DFT results

At the DFT-HSE06 level, a H interstitial defect complexed with a F interstitial defect in GaN (remark: F_i–H_i can rearrange into a lower defect; shallow levels aren't counted) shows a most negative thermodynamically stable charge state of 0 e.

According to r²SCAN with HSE06 band edges, Y-site Mg in ScY3O6 (space group Ia-3, no. 206) (remark: further charges may be stable) has a ZPL energy for electron capture by the 0 charge state of 4.20 eV, a reorganization energy for electron capture by the q = 0 defect of 1.13 eV, a mean phonon energy ħω for electron capture at q = 0 of 53 meV, a HR factor S, lower limit (e⁻ capture, charge state 0) of 21.4, a classical barrier for nonradiative electron capture in the 0 charge state of 2.09 eV and a free-to-bound emission peak (radiative electron capture, initial q = 0) of 3.07 eV.

At the r²SCAN+U level, the CoMgSrF6 (10-11) surface (space group P-31c, no. 163) (top layer F, then SrF (out of SrF2) and Co, from the bulk band edges) shows an E_vac − E_VBM of 6.13 eV.

According to r²SCAN+rVV10, the (110) surface of Sr5TeSe4 (space group I4/m) (ending in half a plane of SrTe over SrSe) has a γ_surf of 0.71 J m-2.

At the DFT-HSE06 level, the random-alloy phase of Ni0.5Mn0.5WO4 (space group P2/c, no. 13) shows a calculated bandgap energy of 3.04 eV.

At the DFT-r2SCAN level, a self-trapped electron polaron in RuYNaH6 (space group F-43m, no. 216) (remark: no self-trapped carrier was found) shows a polaron binding energy of 0.00 eV.

According to r²SCAN+rVV10, the (100) surface of TeF4 (space group P212121) (ending in F over F and TeF, from the bulk band edges) has an E_vac − E_VBM of 8.17 eV.

According to DFT-HSE06, S vacancy in sulvanite Cu3NbS4 (space group P-43m) has a charge-state transition level (+1/0) referenced to the VBM of 1.05 eV, a charge-state transition level (+1/0) under the CBM of 1.58 eV, a charge-state transition level (0/−1) referenced to the VBM of 2.52 eV and a charge-state transition level (0/−1) under the CBM of 0.11 eV.

At the DFT-HSE06 level, a H interstitial defect in Sr4As2O (space group I4/mmm, no. 139) shows a charge-state transition level (+1/−1) referenced to the VBM of 0.94 eV and a charge-state transition level (+1/−1) under the CBM of 0.89 eV.

At the DFT-r2SCAN level, the Pd2UGe2 (001) surface (space group I4/mmm, no. 139) (top layer a half layer of U, then Ge) shows a half the trace of the surface stress tensor (tensile positive) of 0.4 N/m.

At the DFT-r2SCAN level, the (0001) surface of Ti6AlSi (space group P-6m2) (ending in Ti3Al over Ti3Si) shows an E_vac − EF of 4.38 eV.

At the r²SCAN with HSE06 band edges level, Al on Si's site in Ca7NbSi4O17F (space group Pc) (site 2a at 0.03 0.43 0.45) shows a ZPL energy for electron capture by the 0 charge state of 4.49 eV, a reorganization energy for electron capture by the q = 0 defect of 1.30 eV, a mean phonon energy ħω for electron capture at q = 0 of 60 meV, a HR factor S, lower limit (e⁻ capture, charge state 0) of 21.7, a classical barrier for nonradiative electron capture in the 0 charge state of 1.95 eV and a free-to-bound emission peak (radiative electron capture, initial q = 0) of 3.19 eV.

At the DFT-r2SCAN level, the random-alloy phase of CuAl0.625Ga0.375S2 (space group I-42d, no. 122) shows a volume per atom of 18.4 A^3/atom.

At the r²SCAN with HSE06 band edges level, a H interstitial defect in Sc2TeO6 (space group P42/mnm, no. 136) shows a full width at half maximum of the emission band at 300 K for hole capture at charge -1 of 0.69 eV.

At the r²SCAN with HSE06 band edges level, interstitial O in Ti3GeO8 (space group C222, no. 21) (at the chemical potential limit most favorable to the defect) shows a formation energy at the VBM for charge state -2 of 8.19 eV.

According to DFT-r2SCAN, the (10-10) surface of La2Mn3Cu9P7 (space group P-6) (ending in MnP over Mn) has an E_vac − EF of 3.97 eV.

At the r²SCAN+rVV10 level, the (101) surface of CsAl(NH2)4 (space group P4/n) (ending in H (out of 3 H) over 2 H (out of NH2), N, N (out of NH2), 2 H (out of 3 H) and H) shows a γ_surf of 0.21 J m-2.

According to DFT-r2SCAN, the Al3RhNb2 (10-11) surface (space group P63/mmc, no. 194) (top layer a half layer of Rh, then 2 Al) has a γ_surf of 2.38 J m-2.

According to DFT-r2SCAN, B on Ge's site next to a vacancy of Ge in zinc-blende SiGe (space group F-43m) (an ordered alloy) (remark: B_Ge–v_Ge(-2) can rearrange into a lower defect; v_Ge(-1) can rearrange into a lower defect) has an Eb for (B_{Ge}-V_{Ge})′′ formed from B_{Ge}′ + V_{Ge}′ (energy cost of separating the pair) of -0.10 eV.

According to DFT-HSE06, the ordered Mg0.25Zn0.75Te (001) surface (space group I-42m, no. 121) (top layer a half layer of Zn, then 2 Te, from the bulk band edges) has an E_vac − E_VBM of 5.67 eV.

According to r²SCAN with HSE06 band edges, Mg-site Eu in β-V2Mg2O7 (2i site at (0.07, 0.29, 0.58)) has a zero-phonon line for hole capture in charge state 0 of 2.79 eV, a lattice relaxation energy for hole capture by the 0 charge state of 0.51 eV, a mean phonon energy ħω for hole capture at q = 0 of 82 meV, a Huang–Rhys factor (lower bound) for hole capture in the 0 charge state of 6.2, a classical hole capture barrier (q = 0) of 2.58 eV and an emission peak energy for radiative hole capture in charge state 0 of 2.28 eV.

According to r²SCAN with HSE06 band edges, F on O's site in Mg2GeO4 (space group Fd-3m) has a zero-phonon line for hole capture in charge state 0 of 4.00 eV, a lattice relaxation energy for hole capture by the 0 charge state of 1.74 eV, a mean phonon energy ħω for hole capture at q = 0 of 62 meV, a Huang–Rhys factor (lower bound) for hole capture in the 0 charge state of 27.9, a classical hole capture barrier (q = 0) of 0.74 eV and an emission peak energy for radiative hole capture in charge state 0 of 2.27 eV.

According to r²SCAN+rVV10 with HSE06 band edges, In-site Na in InP (at the chemical potential limit most favorable to the defect) (remark: further charges may be stable) has a formation energy at the VBM for charge state -1 of 3.14 eV and a formation energy at the VBM for charge state -2 of 3.88 eV.

According to r²SCAN+U, the Fe4Bi2O9 (010) surface (space group Pbam, no. 55) (top layer Bi, then 2 O and Fe) has an average surface energy of the two slab faces of 0.78 J m-2 and a directionally averaged mean tensile surface stress f of 1.4 N/m.